Relaxed structures from a DFT study of an adlayer of C2H5 on Al-terminated Ni2Al3(10-11)

They can include metastable forms and reference structures, such as a clean host or a free molecule. Learned potentials proposed many of the starting structures, and made any amorphous part.

A slab (Al60C10H25Ni30), relaxed in rev-vdW-DF2 with the first 50 atoms held:
125
Lattice="11.7163 0 0 -5.5533 10.3166 0 0 0 25" pbc="T T F"
Al 5.361 1.13 6
Al 1.908 3.193 6
Al -1.546 5.256 6
Al 6.716 7.32 6
Al 3.262 9.383 6
Al 2.685 0.572 6.107
Al 8.154 1.882 6.054
Al -0.769 2.635 6.107
Al 4.7 3.946 6.054
Al 7.493 4.698 6.107
Al 1.246 6.009 6.054
Al 4.039 6.762 6.107
Al -2.208 8.072 6.054
Al 0.585 8.825 6.107
Al 6.055 10.136 6.054
Ni 9.837 0.777 7.418
Ni 6.383 2.841 7.418
Ni 2.929 4.904 7.418
Ni -0.524 6.967 7.418
Ni -3.978 9.031 7.418
Ni 7.162 0.221 7.528
Ni 3.708 2.284 7.528
Ni 0.254 4.348 7.528
Ni -3.2 6.411 7.528
Ni 5.063 8.474 7.528
Al 2.598 0.427 8.839
Al -0.856 2.49 8.839
Al 7.407 4.553 8.839
Al 3.953 6.617 8.839
Al 0.499 8.68 8.839
Al 5.391 1.179 8.892
Al 8.184 1.932 8.946
Al 1.937 3.243 8.892
Al 4.73 3.995 8.946
Al -1.517 5.306 8.892
Al 1.276 6.059 8.946
Al 6.746 7.369 8.892
Al -2.178 8.122 8.946
Al 3.292 9.433 8.892
Al 6.085 10.185 8.946
Ni 7.074 0.074 10.257
Ni 3.62 2.138 10.257
Ni 0.166 4.201 10.257
Ni -3.287 6.264 10.257
Ni 4.975 8.328 10.257
Ni 0.945 1.582 10.366
Ni 9.207 3.645 10.366
Ni 5.753 5.708 10.366
Ni 2.299 7.771 10.366
Ni -1.155 9.835 10.366
Al 8.117 1.817 11.625
Al 4.662 3.882 11.623
Al 1.209 5.948 11.624
Al -2.245 8.009 11.629
Al 6.02 10.071 11.629
Al 5.429 1.246 11.703
Al 1.977 3.31 11.704
Al -1.475 5.372 11.704
Al 6.785 7.435 11.709
Al 3.332 9.502 11.703
Al 2.649 0.512 11.802
Al -0.803 2.574 11.799
Al 7.46 4.641 11.797
Al 4.005 6.707 11.803
Al 0.551 8.768 11.806
Ni 9.89 0.858 13.198
Ni 6.435 2.921 13.179
Ni 9.08 3.429 13.235
Ni 2.981 4.988 13.185
Ni 5.626 5.49 13.238
Ni -0.477 7.049 13.195
Ni -3.928 9.111 13.199
Ni 0.816 1.368 13.253
Ni 2.167 7.552 13.256
Ni -1.283 9.622 13.256
Al 5.358 1.091 14.346
Al 1.894 3.162 14.345
Al -1.586 5.229 14.342
Al 6.698 7.275 14.35
Al 3.246 9.342 14.343
Al 7.964 1.558 14.374
Al 4.506 3.612 14.366
Al 1.041 5.667 14.368
Al -2.402 7.75 14.382
Al 5.862 9.803 14.38
Al 2.614 0.464 14.738
Al -0.837 2.536 14.733
Al 7.422 4.572 14.737
Al 3.975 6.642 14.742
Al 0.509 8.697 14.751
C 7.306 4.271 16.726
C 3.907 6.415 16.742
C 2.627 0.402 16.755
C -0.836 2.485 16.75
C 0.504 8.61 16.768
H 7.807 3.303 16.93
H 11.178 0.323 17.018
H 6.24 4.095 16.968
H 4.503 5.513 16.979
H 2.866 6.151 17.003
H 0.734 6.438 17.046
H -2.542 8.568 16.996
H 3.621 0.76 17.081
H 1.909 1.153 17.13
H 0.17 2.805 17.078
H -1.524 3.269 17.117
H 1.519 8.888 17.102
H -0.156 9.414 17.14
H 9.491 0.836 17.163
H -0.936 6.996 17.159
H -4.245 9.013 17.159
C 10.528 1.139 17.389
C 0.103 7.274 17.401
H 5.43 7.843 17.407
H 3.79 8.499 17.415
C -3.22 9.354 17.381
H -2.761 5.509 17.462
H 7.389 6.329 17.469
C 7.877 5.355 17.643
C 4.377 7.585 17.61
H 10.637 1.147 18.488
H 0.19 7.286 18.502
H -3.103 9.352 18.479
H 7.756 5.112 18.712
H 4.295 7.368 18.689

A slab (Al60C12H30Ni30), relaxed in rev-vdW-DF2 with the first 50 atoms held:
132
Lattice="11.7163 0 0 -5.5533 10.3166 0 0 0 25" pbc="T T F"
Al 5.361 1.13 6
Al 1.908 3.193 6
Al -1.546 5.256 6
Al 6.716 7.32 6
Al 3.262 9.383 6
Al 2.685 0.572 6.107
Al 8.154 1.882 6.054
Al -0.769 2.635 6.107
Al 4.7 3.946 6.054
Al 7.493 4.698 6.107
Al 1.246 6.009 6.054
Al 4.039 6.762 6.107
Al -2.208 8.072 6.054
Al 0.585 8.825 6.107
Al 6.055 10.136 6.054
Ni 9.837 0.777 7.418
Ni 6.383 2.841 7.418
Ni 2.929 4.904 7.418
Ni -0.524 6.967 7.418
Ni -3.978 9.031 7.418
Ni 7.162 0.221 7.528
Ni 3.708 2.284 7.528
Ni 0.254 4.348 7.528
Ni -3.2 6.411 7.528
Ni 5.063 8.474 7.528
Al 2.598 0.427 8.839
Al -0.856 2.49 8.839
Al 7.407 4.553 8.839
Al 3.953 6.617 8.839
Al 0.499 8.68 8.839
Al 5.391 1.179 8.892
Al 8.184 1.932 8.946
Al 1.937 3.243 8.892
Al 4.73 3.995 8.946
Al -1.517 5.306 8.892
Al 1.276 6.059 8.946
Al 6.746 7.369 8.892
Al -2.178 8.122 8.946
Al 3.292 9.433 8.892
Al 6.085 10.185 8.946
Ni 7.074 0.074 10.257
Ni 3.62 2.138 10.257
Ni 0.166 4.201 10.257
Ni -3.287 6.264 10.257
Ni 4.975 8.328 10.257
Ni 0.945 1.582 10.366
Ni 9.207 3.645 10.366
Ni 5.753 5.708 10.366
Ni 2.299 7.771 10.366
Ni -1.155 9.835 10.366
Al 8.108 1.832 11.632
Al 1.219 5.945 11.638
Al -2.243 8.007 11.619
Al 6.023 10.071 11.612
Al 5.454 1.257 11.681
Al 1.978 3.339 11.673
Al 4.651 3.866 11.714
Al -1.478 5.379 11.699
Al 6.781 7.43 11.707
Al 3.338 9.506 11.684
Al 2.656 0.522 11.801
Al -0.795 2.583 11.795
Al 7.449 4.638 11.809
Al 4.005 6.691 11.806
Al 0.551 8.771 11.793
Ni 9.875 0.88 13.178
Ni 0.813 1.354 13.221
Ni 6.396 2.966 13.247
Ni 9.101 3.438 13.216
Ni -0.444 7.046 13.198
Ni 2.171 7.581 13.223
Ni -3.918 9.103 13.181
Ni -1.286 9.622 13.222
Ni 3.024 4.979 13.254
Ni 5.633 5.505 13.289
Al 5.199 1.2 14.277
Al 2.012 3.083 14.267
Al -1.488 5.193 14.329
Al 6.74 7.276 14.343
Al 3.207 9.4 14.306
Al 5.843 9.787 14.331
Al 7.913 1.58 14.365
Al 1.103 5.672 14.388
Al -2.377 7.726 14.358
Al -0.804 2.516 14.721
Al 7.51 4.599 14.742
Al 3.982 6.754 14.72
Al 0.513 8.775 14.704
Al 2.583 0.413 14.751
Al 4.604 3.83 14.799
C -0.762 2.315 16.73
C 7.771 4.307 16.729
C 3.951 7.074 16.723
H -2.159 8.416 16.688
C 0.598 8.75 16.723
H 11.299 0.143 16.818
C 2.645 0.168 16.76
H 8.099 3.25 16.809
C 4.391 3.725 16.819
H 2.423 2.764 16.859
H 1.133 6.631 16.945
H 3.312 7.959 16.895
H -1.955 5.213 16.977
H 1.57 9.19 17.007
H 9.614 0.612 17.094
H 3.56 0.679 17.111
H 0.242 2.637 17.056
H 4.971 2.839 17.139
H 2.361 4.512 17.112
H 5.769 8.22 17.074
H -3.881 8.553 17.087
H -0.157 9.453 17.118
H 1.806 0.707 17.23
H -1.457 3.043 17.177
H 6.802 4.341 17.246
H 3.413 6.237 17.194
H 6.003 6.47 17.237
H -0.577 6.972 17.245
C -2.904 9.035 17.235
C 10.657 0.92 17.283
C 2.956 3.609 17.328
H 4.875 4.587 17.3
C 5.291 7.291 17.425
C 0.438 7.376 17.379
C 8.764 5.211 17.459
H -3.294 6.257 17.47
H -2.638 8.926 18.302
H 10.834 0.845 18.37
H 2.903 3.439 18.419
H 8.925 4.901 18.506
H 0.647 7.394 18.463
H 5.185 7.383 18.52

A slab (Al60C12H30Ni30), relaxed in rev-vdW-DF2 with the first 50 atoms held:
132
Lattice="11.7163 0 0 -5.5533 10.3166 0 0 0 25" pbc="T T F"
Al 5.361 1.13 6
Al 1.908 3.193 6
Al -1.546 5.256 6
Al 6.716 7.32 6
Al 3.262 9.383 6
Al 2.685 0.572 6.107
Al 8.154 1.882 6.054
Al -0.769 2.635 6.107
Al 4.7 3.946 6.054
Al 7.493 4.698 6.107
Al 1.246 6.009 6.054
Al 4.039 6.762 6.107
Al -2.208 8.072 6.054
Al 0.585 8.825 6.107
Al 6.055 10.136 6.054
Ni 9.837 0.777 7.418
Ni 6.383 2.841 7.418
Ni 2.929 4.904 7.418
Ni -0.524 6.967 7.418
Ni -3.978 9.031 7.418
Ni 7.162 0.221 7.528
Ni 3.708 2.284 7.528
Ni 0.254 4.348 7.528
Ni -3.2 6.411 7.528
Ni 5.063 8.474 7.528
Al 2.598 0.427 8.839
Al -0.856 2.49 8.839
Al 7.407 4.553 8.839
Al 3.953 6.617 8.839
Al 0.499 8.68 8.839
Al 5.391 1.179 8.892
Al 8.184 1.932 8.946
Al 1.937 3.243 8.892
Al 4.73 3.995 8.946
Al -1.517 5.306 8.892
Al 1.276 6.059 8.946
Al 6.746 7.369 8.892
Al -2.178 8.122 8.946
Al 3.292 9.433 8.892
Al 6.085 10.185 8.946
Ni 7.074 0.074 10.257
Ni 3.62 2.138 10.257
Ni 0.166 4.201 10.257
Ni -3.287 6.264 10.257
Ni 4.975 8.328 10.257
Ni 0.945 1.582 10.366
Ni 9.207 3.645 10.366
Ni 5.753 5.708 10.366
Ni 2.299 7.771 10.366
Ni -1.155 9.835 10.366
Al 8.108 1.832 11.633
Al 1.219 5.945 11.637
Al -2.243 8.007 11.619
Al 6.023 10.071 11.612
Al 5.455 1.257 11.68
Al 1.978 3.339 11.673
Al 4.651 3.866 11.714
Al -1.478 5.379 11.699
Al 6.781 7.43 11.707
Al 3.338 9.506 11.684
Al 2.656 0.522 11.801
Al -0.795 2.583 11.795
Al 7.449 4.638 11.809
Al 4.005 6.691 11.806
Al 0.551 8.771 11.793
Ni 9.876 0.88 13.178
Ni 0.813 1.354 13.221
Ni 6.397 2.966 13.246
Ni 9.101 3.438 13.216
Ni -0.444 7.046 13.197
Ni 2.171 7.581 13.222
Ni -3.917 9.104 13.181
Ni -1.285 9.622 13.221
Ni 3.024 4.979 13.254
Ni 5.633 5.505 13.289
Al 5.2 1.2 14.276
Al 2.012 3.083 14.267
Al -1.487 5.193 14.329
Al 6.74 7.276 14.343
Al 3.207 9.4 14.305
Al 5.843 9.787 14.331
Al 7.914 1.58 14.365
Al 1.104 5.672 14.388
Al -2.377 7.726 14.358
Al -0.804 2.517 14.72
Al 7.511 4.6 14.742
Al 3.983 6.754 14.72
Al 0.514 8.774 14.704
Al 2.585 0.413 14.75
Al 4.604 3.829 14.799
C -0.761 2.31 16.729
C 7.771 4.31 16.729
C 3.952 7.075 16.723
H -2.162 8.414 16.686
C 0.597 8.749 16.723
H 11.34 0.143 16.796
C 2.654 0.169 16.759
H 8.092 3.251 16.811
C 4.393 3.726 16.818
H 2.425 2.764 16.86
H 1.133 6.63 16.946
H 3.311 7.958 16.895
H -1.947 5.202 16.973
H 1.57 9.189 17.007
H 9.649 0.581 17.088
H 3.573 0.675 17.106
H 0.236 2.652 17.058
H 4.972 2.84 17.139
H 2.363 4.513 17.112
H 5.768 8.224 17.072
H -3.882 8.56 17.09
H -0.157 9.452 17.117
H 1.821 0.714 17.233
H -1.472 3.019 17.178
H 6.804 4.352 17.247
H 3.416 6.237 17.194
H 6.004 6.474 17.238
H -0.578 6.971 17.243
C -2.902 9.037 17.235
C 10.687 0.906 17.272
C 2.958 3.61 17.328
H 4.877 4.588 17.299
C 5.291 7.295 17.424
C 0.436 7.375 17.378
C 8.772 5.209 17.455
H -3.279 6.257 17.463
H -2.633 8.927 18.301
H 10.875 0.823 18.357
H 2.905 3.442 18.419
H 8.931 4.902 18.504
H 0.643 7.393 18.463
H 5.185 7.388 18.52

A slab (Al60C12H30Ni30), relaxed in rev-vdW-DF2 with the first 50 atoms held:
132
Lattice="11.7163 0 0 -5.5533 10.3166 0 0 0 25" pbc="T T F"
Al 5.361 1.13 6
Al 1.908 3.193 6
Al -1.546 5.256 6
Al 6.716 7.32 6
Al 3.262 9.383 6
Al 2.685 0.572 6.107
Al 8.154 1.882 6.054
Al -0.769 2.635 6.107
Al 4.7 3.946 6.054
Al 7.493 4.698 6.107
Al 1.246 6.009 6.054
Al 4.039 6.762 6.107
Al -2.208 8.072 6.054
Al 0.585 8.825 6.107
Al 6.055 10.136 6.054
Ni 9.837 0.777 7.418
Ni 6.383 2.841 7.418
Ni 2.929 4.904 7.418
Ni -0.524 6.967 7.418
Ni -3.978 9.031 7.418
Ni 7.162 0.221 7.528
Ni 3.708 2.284 7.528
Ni 0.254 4.348 7.528
Ni -3.2 6.411 7.528
Ni 5.063 8.474 7.528
Al 2.598 0.427 8.839
Al -0.856 2.49 8.839
Al 7.407 4.553 8.839
Al 3.953 6.617 8.839
Al 0.499 8.68 8.839
Al 5.391 1.179 8.892
Al 8.184 1.932 8.946
Al 1.937 3.243 8.892
Al 4.73 3.995 8.946
Al -1.517 5.306 8.892
Al 1.276 6.059 8.946
Al 6.746 7.369 8.892
Al -2.178 8.122 8.946
Al 3.292 9.433 8.892
Al 6.085 10.185 8.946
Ni 7.074 0.074 10.257
Ni 3.62 2.138 10.257
Ni 0.166 4.201 10.257
Ni -3.287 6.264 10.257
Ni 4.975 8.328 10.257
Ni 0.945 1.582 10.366
Ni 9.207 3.645 10.366
Ni 5.753 5.708 10.366
Ni 2.299 7.771 10.366
Ni -1.155 9.835 10.366
Al 4.68 3.882 11.646
Al 1.215 5.944 11.611
Al -2.245 8.011 11.605
Al 6.009 10.083 11.633
Al 5.427 1.274 11.684
Al 8.102 1.8 11.713
Al 1.977 3.316 11.697
Al -1.482 5.366 11.698
Al 6.79 7.438 11.698
Al 3.358 9.509 11.68
Al 2.653 0.52 11.792
Al -0.817 2.566 11.802
Al 7.456 4.629 11.81
Al 4.008 6.707 11.803
Al 0.558 8.78 11.799
Ni 0.836 1.377 13.221
Ni 3.017 4.976 13.2
Ni -0.47 7.044 13.155
Ni 2.157 7.552 13.222
Ni -3.948 9.137 13.179
Ni -1.286 9.616 13.199
Ni 9.843 0.897 13.253
Ni 6.492 2.913 13.269
Ni 9.091 3.445 13.268
Ni 5.627 5.515 13.262
Al 5.503 0.997 14.277
Al 1.974 3.126 14.326
Al -1.535 5.229 14.327
Al 1.065 5.65 14.332
Al 6.644 7.351 14.334
Al -2.425 7.731 14.314
Al 3.06 9.452 14.274
Al 4.565 3.59 14.4
Al 5.805 9.839 14.368
Al 2.666 0.458 14.713
Al -0.751 2.571 14.717
Al 7.456 4.691 14.733
Al 3.944 6.71 14.713
Al 8.092 1.766 14.808
Al 0.444 8.636 14.77
C 2.594 0.266 16.719
C -0.539 2.463 16.726
C 3.88 6.722 16.729
C 7.913 1.466 16.814
C 7.633 4.845 16.75
C 0.114 8.389 16.751
H 2.782 9.62 16.782
H -0.429 1.383 16.936
H 1.587 2.992 16.869
H -0.719 6.371 16.939
H -2.881 9.5 16.936
H 1.574 0.544 17.04
H 6.82 1.411 16.986
H 8.584 4.35 17.017
H 4.751 4.727 17.033
H 1.052 6.416 17.022
H 2.977 7.274 17.041
H -0.87 8.841 16.959
H -3.227 6.828 17.102
H 6.719 6.82 17.1
H 4.724 7.335 17.087
H -1.481 2.764 17.211
H 6.842 4.213 17.193
H 2.986 4.776 17.186
H 4.661 0.755 17.267
H 0.48 4.303 17.306
C 0.136 6.965 17.307
H 0.837 9.012 17.302
C 8.577 0.209 17.375
H 9.673 0.288 17.383
H 3.553 2.126 17.38
H 8.247 2.342 17.387
C 0.623 3.216 17.366
C 3.907 5.343 17.395
C 7.607 6.233 17.393
C 3.63 1.039 17.541
H 0.763 2.953 18.429
H 0.094 6.94 18.411
H 2.704 10.304 18.409
H 4.013 5.401 18.492
H 7.601 6.18 18.496
H 3.527 0.858 18.625

A slab (Al60C12H30Ni30), relaxed in rev-vdW-DF2 with the first 50 atoms held:
132
Lattice="11.7163 0 0 -5.5533 10.3166 0 0 0 25" pbc="T T F"
Al 5.361 1.13 6
Al 1.908 3.193 6
Al -1.546 5.256 6
Al 6.716 7.32 6
Al 3.262 9.383 6
Al 2.685 0.572 6.107
Al 8.154 1.882 6.054
Al -0.769 2.635 6.107
Al 4.7 3.946 6.054
Al 7.493 4.698 6.107
Al 1.246 6.009 6.054
Al 4.039 6.762 6.107
Al -2.208 8.072 6.054
Al 0.585 8.825 6.107
Al 6.055 10.136 6.054
Ni 9.837 0.777 7.418
Ni 6.383 2.841 7.418
Ni 2.929 4.904 7.418
Ni -0.524 6.967 7.418
Ni -3.978 9.031 7.418
Ni 7.162 0.221 7.528
Ni 3.708 2.284 7.528
Ni 0.254 4.348 7.528
Ni -3.2 6.411 7.528
Ni 5.063 8.474 7.528
Al 2.598 0.427 8.839
Al -0.856 2.49 8.839
Al 7.407 4.553 8.839
Al 3.953 6.617 8.839
Al 0.499 8.68 8.839
Al 5.391 1.179 8.892
Al 8.184 1.932 8.946
Al 1.937 3.243 8.892
Al 4.73 3.995 8.946
Al -1.517 5.306 8.892
Al 1.276 6.059 8.946
Al 6.746 7.369 8.892
Al -2.178 8.122 8.946
Al 3.292 9.433 8.892
Al 6.085 10.185 8.946
Ni 7.074 0.074 10.257
Ni 3.62 2.138 10.257
Ni 0.166 4.201 10.257
Ni -3.287 6.264 10.257
Ni 4.975 8.328 10.257
Ni 0.945 1.582 10.366
Ni 9.207 3.645 10.366
Ni 5.753 5.708 10.366
Ni 2.299 7.771 10.366
Ni -1.155 9.835 10.366
Al 4.675 3.882 11.638
Al 1.213 5.944 11.617
Al -2.241 8.009 11.61
Al 6.007 10.081 11.631
Al 5.43 1.271 11.686
Al 8.102 1.805 11.713
Al 1.974 3.312 11.701
Al -1.482 5.365 11.713
Al 6.794 7.439 11.687
Al 3.354 9.513 11.678
Al 2.656 0.516 11.79
Al -0.815 2.572 11.803
Al 7.457 4.628 11.81
Al 4.006 6.713 11.803
Al 0.559 8.775 11.801
Ni 9.852 0.897 13.237
Ni 0.839 1.376 13.204
Ni 3.006 4.976 13.19
Ni 5.622 5.52 13.232
Ni -0.467 7.048 13.179
Ni 2.164 7.548 13.234
Ni -3.947 9.133 13.171
Ni -1.283 9.617 13.207
Ni 6.484 2.918 13.267
Ni 9.089 3.447 13.284
Al 5.453 1.032 14.289
Al 1.965 3.123 14.331
Al 1.059 5.647 14.35
Al 6.627 7.359 14.313
Al -2.427 7.736 14.322
Al 3.128 9.426 14.279
Al 4.554 3.605 14.384
Al -1.549 5.233 14.353
Al 5.828 9.86 14.377
Al 2.655 0.453 14.723
Al -0.753 2.553 14.722
Al 7.435 4.707 14.734
Al 3.943 6.667 14.736
Al 0.483 8.678 14.749
Al 8.077 1.754 14.785
C 2.443 0.096 16.701
C -0.493 2.345 16.712
C 7.321 4.976 16.741
C 7.982 1.565 16.802
H 0.533 1.964 16.831
C 3.901 6.553 16.753
C 0.431 8.51 16.762
H -4.188 10.197 16.849
H 5.905 0.887 16.866
H 1.022 6.399 16.863
H 7.167 7.171 16.938
H -2.607 9.446 16.905
H 8.453 0.589 17.029
H 10.57 1.519 17.04
H 4.216 4.385 17.008
H 6.266 4.782 17
H 2.526 4.869 17.106
H -0.712 6.67 17.075
H 4.892 6.874 17.118
H 3.197 7.322 17.118
H 1.363 8.96 17.147
H 7.896 4.172 17.223
H -2.916 6.539 17.172
H -0.385 9.144 17.15
H 8.61 2.317 17.301
H 6.112 2.593 17.287
C 0.278 7.092 17.304
C 6.574 1.599 17.384
H 0.092 4.328 17.4
C 3.548 5.193 17.365
C 7.736 6.315 17.354
H 2.471 2.137 17.515
H -1.654 4.056 17.469
C -0.675 3.568 17.612
C 2.908 1.145 17.715
H 3.998 1.276 17.688
H 7.576 6.337 18.446
H 0.419 7.03 18.398
H 6.544 1.325 18.454
H 3.622 5.192 18.467
H 2.634 0.873 18.749
H -0.594 3.314 18.683

A slab (Al60C14H35Ni30), relaxed in rev-vdW-DF2 with the first 50 atoms held:
139
Lattice="11.7163 0 0 -5.5533 10.3166 0 0 0 25" pbc="T T F"
Al 5.361 1.13 6
Al 1.908 3.193 6
Al -1.546 5.256 6
Al 6.716 7.32 6
Al 3.262 9.383 6
Al 2.685 0.572 6.107
Al 8.154 1.882 6.054
Al -0.769 2.635 6.107
Al 4.7 3.946 6.054
Al 7.493 4.698 6.107
Al 1.246 6.009 6.054
Al 4.039 6.762 6.107
Al -2.208 8.072 6.054
Al 0.585 8.825 6.107
Al 6.055 10.136 6.054
Ni 9.837 0.777 7.418
Ni 6.383 2.841 7.418
Ni 2.929 4.904 7.418
Ni -0.524 6.967 7.418
Ni -3.978 9.031 7.418
Ni 7.162 0.221 7.528
Ni 3.708 2.284 7.528
Ni 0.254 4.348 7.528
Ni -3.2 6.411 7.528
Ni 5.063 8.474 7.528
Al 2.598 0.427 8.839
Al -0.856 2.49 8.839
Al 7.407 4.553 8.839
Al 3.953 6.617 8.839
Al 0.499 8.68 8.839
Al 5.391 1.179 8.892
Al 8.184 1.932 8.946
Al 1.937 3.243 8.892
Al 4.73 3.995 8.946
Al -1.517 5.306 8.892
Al 1.276 6.059 8.946
Al 6.746 7.369 8.892
Al -2.178 8.122 8.946
Al 3.292 9.433 8.892
Al 6.085 10.185 8.946
Ni 7.074 0.074 10.257
Ni 3.62 2.138 10.257
Ni 0.166 4.201 10.257
Ni -3.287 6.264 10.257
Ni 4.975 8.328 10.257
Ni 0.945 1.582 10.366
Ni 9.207 3.645 10.366
Ni 5.753 5.708 10.366
Ni 2.299 7.771 10.366
Ni -1.155 9.835 10.366
Al 1.217 5.947 11.62
Al -2.241 8.008 11.606
Al 6.012 10.083 11.63
Al 5.438 1.282 11.662
Al 8.09 1.811 11.732
Al 1.978 3.344 11.664
Al 4.669 3.86 11.72
Al -1.482 5.371 11.698
Al 6.79 7.435 11.696
Al 3.363 9.515 11.667
Al 2.662 0.522 11.788
Al -0.809 2.578 11.807
Al 7.447 4.622 11.803
Al 4.004 6.697 11.794
Al 0.564 8.783 11.795
Ni 0.84 1.37 13.207
Ni 3.044 4.978 13.24
Ni 5.632 5.532 13.239
Ni -0.453 7.045 13.168
Ni 2.17 7.575 13.199
Ni -3.934 9.142 13.181
Ni -1.27 9.61 13.189
Ni 9.842 0.917 13.253
Ni 6.453 2.951 13.287
Ni 9.097 3.458 13.269
Al 5.493 1.028 14.238
Al 3.049 9.499 14.244
Al 2.023 3.106 14.255
Al -1.494 5.222 14.325
Al 1.103 5.661 14.344
Al 6.665 7.355 14.316
Al -2.411 7.73 14.321
Al 5.812 9.849 14.365
Al 2.684 0.454 14.691
Al -0.744 2.56 14.709
Al 4.649 3.777 14.733
Al 7.485 4.73 14.709
Al 3.973 6.788 14.702
Al 8.049 1.823 14.829
Al 0.48 8.655 14.755
C 2.978 0.229 16.679
H 0.282 0.504 16.723
C -0.439 2.594 16.708
C 4.394 3.533 16.726
C 7.447 4.918 16.727
H 0.962 6.192 16.73
C 3.978 6.934 16.721
H -2.303 8.374 16.664
H 4.042 0.469 16.85
C 8.158 1.536 16.831
H 2.285 3.005 16.753
C 0.583 8.37 16.757
H 8.8 0.641 16.877
H 4.735 2.504 16.908
H 0.416 3.268 16.862
H 6.604 5.588 16.966
H 2.93 6.824 17.039
H 6.123 0.75 17.125
H 7.16 3.928 17.11
H -2.11 4.878 17.139
H 4.5 6.045 17.101
H 1.585 8.722 17.058
H 4.06 9.1 17.055
H -1.28 3.112 17.191
H 2.588 4.696 17.181
H -0.689 6.635 17.154
H 5.633 8.306 17.154
H -3.927 8.884 17.16
C -2.861 9.154 17.227
H 2.417 0.979 17.25
H 8.749 2.338 17.296
C 2.985 3.676 17.282
H 5.086 4.172 17.29
H -2.852 6.478 17.267
C 0.356 6.951 17.271
H -0.123 9.05 17.258
C -0.194 1.248 17.395
C 4.562 8.177 17.388
C 8.693 5.41 17.455
H 10.585 0.798 17.745
C 6.911 1.285 17.68
H 6.469 2.223 18.041
H 0.474 1.333 18.269
H 2.919 3.399 18.35
H 0.624 6.835 18.337
H -2.548 9.03 18.28
H 8.616 5.282 18.55
H 4.471 8.139 18.488
H 7.14 0.672 18.569

A slab (Al60C14H35Ni30), relaxed in rev-vdW-DF2 with the first 50 atoms held:
139
Lattice="11.7163 0 0 -5.5533 10.3166 0 0 0 25" pbc="T T F"
Al 5.361 1.13 6
Al 1.908 3.193 6
Al -1.546 5.256 6
Al 6.716 7.32 6
Al 3.262 9.383 6
Al 2.685 0.572 6.107
Al 8.154 1.882 6.054
Al -0.769 2.635 6.107
Al 4.7 3.946 6.054
Al 7.493 4.698 6.107
Al 1.246 6.009 6.054
Al 4.039 6.762 6.107
Al -2.208 8.072 6.054
Al 0.585 8.825 6.107
Al 6.055 10.136 6.054
Ni 9.837 0.777 7.418
Ni 6.383 2.841 7.418
Ni 2.929 4.904 7.418
Ni -0.524 6.967 7.418
Ni -3.978 9.031 7.418
Ni 7.162 0.221 7.528
Ni 3.708 2.284 7.528
Ni 0.254 4.348 7.528
Ni -3.2 6.411 7.528
Ni 5.063 8.474 7.528
Al 2.598 0.427 8.839
Al -0.856 2.49 8.839
Al 7.407 4.553 8.839
Al 3.953 6.617 8.839
Al 0.499 8.68 8.839
Al 5.391 1.179 8.892
Al 8.184 1.932 8.946
Al 1.937 3.243 8.892
Al 4.73 3.995 8.946
Al -1.517 5.306 8.892
Al 1.276 6.059 8.946
Al 6.746 7.369 8.892
Al -2.178 8.122 8.946
Al 3.292 9.433 8.892
Al 6.085 10.185 8.946
Ni 7.074 0.074 10.257
Ni 3.62 2.138 10.257
Ni 0.166 4.201 10.257
Ni -3.287 6.264 10.257
Ni 4.975 8.328 10.257
Ni 0.945 1.582 10.366
Ni 9.207 3.645 10.366
Ni 5.753 5.708 10.366
Ni 2.299 7.771 10.366
Ni -1.155 9.835 10.366
Al 1.219 5.947 11.615
Al -2.246 8.011 11.606
Al 6.014 10.082 11.631
Al 5.433 1.282 11.667
Al 8.088 1.807 11.728
Al 1.978 3.343 11.667
Al 4.672 3.862 11.726
Al -1.482 5.374 11.686
Al 6.787 7.433 11.707
Al 3.366 9.512 11.668
Al 2.66 0.522 11.79
Al -0.807 2.571 11.799
Al 7.446 4.623 11.806
Al 4.007 6.696 11.797
Al 0.563 8.787 11.794
Ni 9.842 0.915 13.25
Ni 0.842 1.372 13.212
Ni 9.103 3.46 13.24
Ni 3.049 4.979 13.242
Ni -0.456 7.047 13.152
Ni 2.163 7.578 13.189
Ni -3.939 9.144 13.187
Ni -1.27 9.612 13.189
Ni 6.456 2.946 13.291
Ni 5.636 5.534 13.267
Al 5.518 1.01 14.244
Al 3.012 9.513 14.24
Al 2.04 3.102 14.259
Al -1.504 5.23 14.303
Al 1.097 5.656 14.328
Al 6.666 7.356 14.34
Al -2.41 7.739 14.319
Al 5.801 9.846 14.367
Al 2.687 0.452 14.697
Al -0.744 2.577 14.695
Al 4.658 3.782 14.748
Al 7.49 4.706 14.716
Al 3.959 6.804 14.696
Al 8.067 1.832 14.818
Al 0.463 8.627 14.774
C 2.995 0.302 16.689
C -0.41 2.717 16.687
C 7.819 4.833 16.717
C 3.841 6.991 16.702
H 4.073 0.495 16.835
H 0.301 0.634 16.802
H 8.861 0.622 16.825
C 8.22 1.518 16.809
H 0.473 3.369 16.777
C 4.493 3.599 16.751
H 8.916 4.743 16.833
C 0.424 8.317 16.776
H -2.484 8.423 16.791
H 4.856 2.58 16.948
H 2.39 3.058 16.886
H 0.695 6.124 16.879
H 2.773 6.867 16.949
H 7.526 6.999 16.896
H -0.983 6.648 17.043
H 3.816 9.153 17.043
H 6.201 0.71 17.146
H 4.348 6.116 17.128
H 1.427 8.594 17.145
H 2.484 1.115 17.22
H -1.221 3.297 17.159
H 7.406 3.93 17.19
H 5.424 8.436 17.168
H -0.256 9.058 17.222
H 8.827 2.309 17.267
H 5.211 4.264 17.255
H 2.693 4.754 17.269
C 0.054 6.927 17.298
H -4.018 9.124 17.322
C -2.929 9.286 17.326
C -0.174 1.404 17.442
C 3.106 3.742 17.371
C 4.358 8.255 17.383
C 7.334 6.072 17.463
C 6.993 1.258 17.682
H 6.253 6.037 17.653
H 10.605 0.971 17.809
H 6.548 2.194 18.046
H 0.493 1.532 18.311
H 3.096 3.488 18.447
H 7.831 6.197 18.441
H 0.153 6.853 18.396
H -2.585 9.201 18.373
H 4.246 8.212 18.481
H 7.245 0.654 18.571
